Calculated properties

Q: What does PBEsol give for Al2CuRu in Cmmm?
A: The bulk resistivity at room temperature is 12.7 μΩ·cm.

Task: estimate the r²SCAN result for LiSi2Sb3 in Imm2 (remark: without LO-TO splitting).
Answer: ω_max(Γ) 387 cm⁻¹

Task: estimate the PBEsol result for MgHg2Zn3S6 in P3m1.
Answer: lowest optical-branch frequency at the BZ center (negative for an imaginary mode) 21.11 cm⁻¹

Task: estimate the PBEsol result for Nb3Ru6MnFe2 in Immm.
Answer: volume 14.2 Å^3/atom

Q: What does r²SCAN give for Al2AsInP2 in Cm?
A: The ΔEf is -0.59 eV/atom.

Q: What does r²SCAN give for ordered Mg0.5Cd0.5HOF in Pm (remark: without LO-TO splitting)?
A: The ω_max(Γ) is 3632 cm⁻¹.

Task: estimate the HSE06 result for CaGaGePt2 in I4mm.
Answer: ΔEf -0.86 eV/atom

Q: What does MS2 give for Ga2TiZn in P4/mmm (lattice fixed to that of MgTiGa2)?
A: The calculated bandgap energy is 0.00 eV.